Calculated properties

Task: estimate the DFT-LDA result for GaInAsBi in P3m1.
Answer: energy of formation -0.08 eV per atom

Q: What does r2SCAN meta-GGA give for Zn3MgHg2S6 in Cm?
A: The energy of formation is -0.82 eV per atom.

Q: What does r2SCAN meta-GGA give for MnCs2Cl5Br in I4mm?
A: The energy of formation is -1.74 eV per atom.

Q: What does HSE06 hybrid DFT give for PdRbCsH4 in Pmmm?
A: The energy of formation is -0.34 eV per atom.

Task: estimate the DFT-LDA result for IrRuMgGe in F-43m.
Answer: energy of formation -0.31 eV per atom

Task: estimate the r2SCAN meta-GGA result for VCo3Si4 in R3.
Answer: energy of formation -0.35 eV per atom

Task: estimate the PET-MAD-S 1.6 (machine-learned potential) result for CuLuBaSe3 in Cmcm.
Answer: energy of formation -1.82 eV per atom

Task: estimate the DFT-LDA result for SrO4 in C2/c.
Answer: energy of formation -1.45 eV per atom